| compound | space group | method | elastic Debye temperature [K] |
|---|---|---|---|
| MoTaC<sub>2</sub> | P-3m1 | GGA-PBEsol | 628.0 |